How well do first-principles methods describe Heusler MnAu2Al?

Lattice constant a
- calculated, PBE: 6.386 Å
- calculated, PBEsol: 6.314 Å
- experiment: 6.358 Å (Cu2AlMn type (L21))
- experiment: 6.36 Å (L21, 298 K)

Net moment
- calculated, PBEsol: 0.958 μB/atom
- calculated, rSCAN: 1.017 μB/atom
- calculated, r2SCAN: 1.032 μB/atom
- calculated, PBE: 0.974 μB/atom
- calculated, LDA: 0.941 μB/atom
- calculated, LDA (VWN): 0.954 μB/atom
- calculated, revPBE: 0.976 μB/atom
- calculated, RPBE: 0.981 μB/atom
- calculated, PW91: 0.988 μB/atom
- calculated, PBE+SOC: 0.952 μB/atom
- experiment: 1.05 μB (saturation moment per atom, L2_1)
- experiment: 0.775 μB (saturation moment per atom)